Computed values

## La₂NiPt in Amm2
r2SCAN meta-GGA results
magnetic moment: 0.00 μB/atom

## LaIr₃Sn₄ in P4/mmm, NM calculation
r2SCAN meta-GGA results
D_calc: 11.30 g/cc
E_coh per atom: 5.26 eV/atom
Fermi-level density of states: 0.57 per eV per atom